La2Pd4Ge3Sb [P-4m2, tetragonal], Sb-121 Moessbauer spectrometry by r2SCAN meta-GGA → isomer shift against InSb (Sb) 0.52 mm/s, quadrupole coupling (Sb) 7.59 mm/s, field gradient Vzz (Sb) -17.3 ×10²¹ V/m², field gradient's asymmetry (Sb) 0.00
Sc6Ir2In [Immm, orthorhombic] by r2SCAN meta-GGA → interband ε2 (3 eV) 12, interband ε2 (5 eV) 8.4
LiCaGdS3 [C2/m] by HSE06 hybrid DFT → calculated band gap 2.38 eV
Cs3Ca2CdBr9 [P-3m1] by r2SCAN+rVV10 → mean electron effective mass 0.55 m_e
VS2 [P-6m2, hexagonal] by r2SCAN+rVV10 → electron mass (in the ab plane) 1.2 m_e
CaYPdAg [F-43m, cubic] by r2SCAN meta-GGA → states at the Fermi level per eV per atom of its element (Ca 3d) 0.41, states at the Fermi level per eV per atom of its element (Y 4d) 1.07, states at the Fermi level per eV per atom of its element (Pd 4d) 0.15, states at the Fermi level per eV per atom of its element (Ag 4d) 0.048
Ca2AgAtO6 [R3, rhombohedral] by r2SCAN meta-GGA → states at the Fermi level 0.060 per eV per atom
Sr4Pd3Zn [Pmm2, orthorhombic] by r2SCAN meta-GGA → shear modulus 17.1 GPa, Young's modulus 44.3 GPa, Poisson ratio 0.30, density 5.39 g/cm³, hydrostatic bulk modulus 36.2 GPa, universal anisotropy index 0.24
C16H12BrNO2 [P-1] by HSE06 hybrid DFT → calculated band gap 3.74 eV
Sr2CoCuN [P4/mmm, tetragonal] by r2SCAN meta-GGA → unscreened plasma energy of free electrons 3.29 eV, least unscreened plasma energy over polarisations 3.14 eV, sunlight absorbed by an opaque piece 53 %, daylight through a 10 nm film 36 %, width of hyperbolic range 0.00 eV, mean interband ε2 from 800 to 2500 nm 16
C16H14N2O10 [P-1, triclinic] by HSE06 hybrid DFT → calculated band gap 2.91 eV
Np2CmO6 [C2] by r2SCAN+U → mean Bader charge (Np) 2.65 e, mean Bader charge (Cm) 2.17 e, mean Bader charge (O) -1.24 e
S2O5F2 [P-421c, tetragonal] by r2SCAN+rVV10 → electron density of states mass 0.76 m_e, effective density of conduction states at 300 K 1.7e+19 per cm³, distance to the next conduction band 0.76 eV, hole mass 29 m_e, hole density of states mass 24 m_e, effective density of valence states at 300 K 3e+21 per cm³
SrUNbO6 [P-31c, trigonal] by r2SCAN+U → calculated least direct gap 2.14 eV, calculated band gap with spin-orbit coupling 1.97 eV
Cr4OF11 [P1, triclinic] by r2SCAN+U → site moments (O) -0.40 μB
AcSiI [P-3m1, trigonal] by HSE06 hybrid DFT → calculated band gap 0.00 eV
Sr2Ca3Rh2 [C2/m, monoclinic] by r2SCAN meta-GGA → interband ε2 (3 eV) 8.9, interband ε2 (5 eV) 2.2
Rb2B4O7 [P-1] by r2SCAN meta-GGA → bulk modulus 49 GPa
CeZnN2 [R-3m, rhombohedral] by r2SCAN meta-GGA → energy above hull 62 meV/atom, cohesive energy 4.69 eV/atom, density 5.71 g/cm³
ReOCl4 [P21/c, monoclinic] by r2SCAN+rVV10 → electrons per atom (filled shells, Re 5d) 4.5, band centre from the valence band top (filled shells, Re 5d) -5.03 eV, electrons per atom (filled shells, O 2p) 4.3, band centre from the valence band top (filled shells, O 2p) -5.11 eV, electrons per atom (filled shells, Cl 3p) 5.3, band centre from the valence band top (filled shells, Cl 3p) -2.63 eV
Co2Se3 [R-3c] by r2SCAN meta-GGA → interband ε2 (0.5 eV) 16, interband ε2 (0.75 eV) 25, interband ε2 (1 eV) 30, interband ε2 (1.25 eV) 24, interband ε2 (1.5 eV) 20, interband ε2 (2 eV) 25
AmCmV2O8 [I-4m2, tetragonal] by r2SCAN meta-GGA → energy above hull 1 meV/atom, cohesive energy 6.27 eV/atom, density 6.99 g/cm³, net moment 0.00 μB per formula unit, formation energy with spin-orbit coupling -3.097 eV/atom
Y3Ag3ZrSe8 [R-3m, rhombohedral] by r2SCAN+rVV10 → bulk modulus 58 GPa
Mn5Al [Cmmm, orthorhombic] by r2SCAN meta-GGA → field gradient Vzz (Al) -0.27 ×10²¹ V/m², field gradient's asymmetry (Al) 0.05, quadrupole coupling size (Al) 0.951 MHz, highest NQR line (Al) 0.285 MHz
CsEuTe3O8 [P-1, triclinic] by r2SCAN meta-GGA → calculated band gap 0.25 eV
ordered Cs1.5Li0.5MgCl4 [P-3m1, trigonal] by r2SCAN+rVV10 shifted to the HSE06 gap → onset of direct absorption at 1 per μm 6.71 eV, calculated onset above band gap 0.09 eV, onset of direct absorption at 10 per μm 7.58 eV, direct absorption at 589 nm 0.00 per μm, efficiency of an ideal solar cell 0.5 μm thick by direct absorption 0.0 %
Na4Ti5O12 [C2/m, monoclinic] by r2SCAN meta-GGA → energy above hull 19 meV/atom, cohesive energy 5.91 eV/atom, density 3.56 g/cm³
La6RhSe3S2 [C2/m, monoclinic] by r2SCAN+rVV10 → permittivity at 633 nm (ε1) 1.1, permittivity at 633 nm (ε2) 4.2
Li3PaSn2Se6 [C2/m] by r2SCAN shifted to the HSE06 gap → calculated onset above band gap 0.49 eV, onset of direct absorption at 10 per μm 2.35 eV, direct absorption at 589 nm 1.9 per μm, efficiency of an ideal solar cell 0.5 μm thick by direct absorption 17.4 %
Sc6OsZn5 [Cmmm, orthorhombic] by r2SCAN meta-GGA → interband ε2 (3 eV) 13, interband ε2 (5 eV) 8.8
AlCrAsO6 [P-31c, trigonal] by r2SCAN+U → reflectance (450 nm) 11 %, reflectance (550 nm) 8 %, reflectance (633 nm) 9 %, reflectance (650 nm) 10 %
Sr2CuAu [P21/m] by r2SCAN meta-GGA → bulk modulus 36 GPa